First-principles data

Mobile electrons in GaCd₂AgS₄ (I4̄2m) was studied in HSE06+SOC, where its Seebeck coefficient at 600 K and a carrier concentration of 1e+18 cm⁻³ equals -368 uV/K, its Seebeck coefficient at 600 K and a carrier concentration of 1e+19 cm⁻³ equals -182 uV/K and its Seebeck coefficient at 600 K and a carrier concentration of 1e+20 cm⁻³ equals -57 uV/K.
Within r2SCAN meta-GGA, SmPS₄ (I4₁/acd) is found to have a r.m.s. amplitude of thermal vibration of Sm along the c-axis at T = 298 K of 0.091 Å, a 298 K rms displacement ⟨u_⊥c²⟩^(1/2) of samarium atoms of 0.102 Å, a r.m.s. amplitude of thermal vibration of P along the c-axis at T = 298 K of 0.087 Å, a 298 K rms displacement ⟨u_⊥c²⟩^(1/2) of phosphorus atoms of 0.097 Å, a r.m.s. amplitude of thermal vibration of S along the c-axis at T = 298 K of 0.108 Å and a 298 K rms displacement ⟨u_⊥c²⟩^(1/2) of sulfur atoms of 0.114 Å.
Within r²SCAN+SOC, holes in PrNbO4 (C2/c) is found to have a Seebeck coefficient at room temperature and a carrier concentration of 1e+18 cm⁻³ of 674 uV/K, a Seebeck coefficient at room temperature and a carrier concentration of 1e+19 cm⁻³ of 476 uV/K, a Seebeck coefficient at room temperature and a carrier concentration of 1e+20 cm⁻³ of 283 uV/K and a Seebeck coefficient at room temperature and a carrier concentration of 1e+21 cm⁻³ of 113 uV/K.
strontium nitride fluoride (Fd3̄m) was studied in r2SCAN meta-GGA, where its average phonon frequency of the Sr atoms equals 136 cm⁻¹, its average phonon frequency of the N atoms equals 347 cm⁻¹ and its average phonon frequency of the F atoms equals 162 cm⁻¹.
PtSbS (P2₁3) was studied in r2SCAN meta-GGA, where its dω_max/dP equals 2.6 cm-1/GPa, its γi of the highest-frequency mode equals 1.01, its min. Grüneisen γ (modes ≥ 50 cm-1) equals -0.1 and its bulk modulus equals 110 GPa.
Zn₃TeS₂ (Cc) was studied in r2SCAN meta-GGA, where its lattice vibrational free energy at 50 K equals 33 meV per atom, its lattice vibrational free energy at 100 K equals 29 meV per atom, its lattice vibrational free energy at 200 K equals 10 meV per atom, its lattice vibrational free energy at 298 K equals -20 meV per atom, its lattice vibrational free energy at 600 K equals -153 meV per atom and its lattice vibrational free energy at 1000 K equals -388 meV per atom.
Valence-band holes in InGeO₃ (P3̄1m) was studied in HSE06+SOC, where its Seebeck coefficient at 600 K and a carrier concentration of 1e+18 cm⁻³ equals 668 uV/K, its Seebeck coefficient at 600 K and a carrier concentration of 1e+19 cm⁻³ equals 470 uV/K, its Seebeck coefficient at 600 K and a carrier concentration of 1e+20 cm⁻³ equals 278 uV/K and its Seebeck coefficient at 600 K and a carrier concentration of 1e+21 cm⁻³ equals 121 uV/K.
Within r2SCAN meta-GGA, CaAlSiO₅H (P2₁2₁2₁) is found to have an rms displacement of O along the a axis at 298 K of 0.070 Å, a root mean square displacement (RMSD) of O along the crystallographic b axis at 298 K of 0.070 Å and a r.m.s. amplitude of thermal vibration of O along the c-axis at T = 298 K of 0.068 Å.